DFT results

A (010) slab of LuSeO₃F (space group P2₁/m) (3.4 Å thin film) was studied in HSE, where its electron affinity χ equals 2.17 eV.
Within EAM (force field), Co₃Ni₂Ag (space group P6̄m2) is found to have a C44 of 38.43 GPa, a Hill-averaged Poisson ratio of 0.350, an aggregate compressional wave velocity V_P of 4.725 km s⁻¹, a shear sound speed (polycrystalline) of 2.272 km s⁻¹ and a Debye temperature from elastic wave velocities of 329.9 K.
Within GGA-PBEsol, phosphorus at the selenium position in Pd₃Se₂ (space group R3) (substitution level 1/14) is found to have a mean density of states in a window of roughly ±0.4 eV centred on E_F of 0.397 states/eV per atom.
A selenium substitutional in alpha-elemental tin (space group Fd3̄m) (substitution level 1/32) was studied in MACE-MPA-0 (machine-learned potential), where its ΔE_sub equals 0.34 eV.
A neutral W-on-V antisite in VW4CN4 (space group P3m1) (40-atom cell, from the pure elements) was studied in PET-MAD-S 1.6 (machine-learned potential), where its ΔE_f equals 2.47 eV.
Within r2SCAN+rVV10, CaSnGeP₂ (space group R3m) (remark: doubtful) is found to have a RI at 589 nm of 4.205.
Arsenic at the vanadium position in scheelite-type scandium orthovanadate (substitution level 1/8) was studied in GGA-PBEsol, where its ΔE_sub equals 3.56 eV.
Carbon at the boron position in MoB₃ (molybdenum triboride) (space group R3̄m) (substitution level 1/24) was studied in r2SCAN+D3(BJ), where its mean density of states in a window of roughly ±0.4 eV centred on E_F equals 0.150 states/eV per atom.
Within HSE, Cd substituting for Hg (5-fold site) in HgTeO3 (space group P-1) (1 in 8) is found to have a calculated largest energy gap near the Fermi level of 3.705 eV and a calculated highest occupied to lowest unoccupied eigenvalue gap of 3.705 eV.
Gold at the copper position (next to 8 Al) in Pt₂NiCu₂Al₇ (space group Cm) (dopant: Au, 25%) was studied in AM05, where its mean density of states in a window of roughly ±0.4 eV centred on E_F equals 0.414 states/eV per atom.
Within r²SCAN, a neutral tin-on-platinum antisite defect (next to 3 Pt and 3 Sn) in Ba₂Pt₄InSn (space group P3̄m1) (supercell size: 32 atoms) is found to have an average outward movement of the atoms coordinating the defect site of -0.021 Å and a greatest distance moved by any host atom of 0.276 Å.
LaRh4In6 (space group I-42m) was studied in PET-MAD-S 1.6 (machine-learned potential), where its C44 equals 36.22 GPa, its Hill-averaged Poisson ratio equals 0.332, its aggregate compressional wave velocity V_P equals 4.258 km s⁻¹, its shear sound speed (polycrystalline) equals 2.138 km s⁻¹ and its Debye temperature from elastic wave velocities equals 256.2 K.
Within GGA-PBEsol, ordered AlSi₀.₅Ge₀.₅O₃ (space group P31m) is found to have a bulk modulus of 144 GPa.
Within GGA-PBEsol, a (110) slab of Ir₄CoAl₅ (space group P4/mmm) (4.2 Å thin film) is found to have a mean density of states in a window of roughly ±0.2 eV centred on E_F of 0.865 states/eV per atom, a spin polarization near the Fermi level of -31.81 % and a maximum atom-resolved spin moment of 1.146 Bohr magnetons.
Within HSE, a neutral Cd vacancy (site 1 of 4) in Cd5Hg3Te8 (space group P-4) (32-atom cell, from the pure elements) (remark: doubtful: it includes the strain energy of another functional's geometry) is found to have a ΔE_f of 3.17 eV.
The (100) surface of V2MoO6 (space group P42/mnm) (4.7 Å film) was studied in r²SCAN, where its surface energy equals 1.18 J/m².